First-principles data

| Formula | Case | Method | Remark | Bond length Ru-O [Å] | Shortest bond length Ru-Ru [Å] | Longest bond length Ru-Ru [Å] | Bond length Ru-Mo (to the adsorbate) [Å] |
|---|---|---|---|---|---|---|---|
| Ru(0001), with a quarter layer of O in hcp hollows (2×2) | surface Ru atom (bonded to O and 9 Ru, and to Mo of the adsorbate; 1.1 Å below the adsorbate-free surface's top heavy atom) beside intact adsorbed Mo(C6H6)2, coverage 0.99 per nm² | r2SCAN+rVV10 | partly dissociated, with a bond stretched by over 18%; at best metastable, as a reacted form is lower; a bond of the surface opens | 2.08 | 2.53 | 2.93 | 2.59 |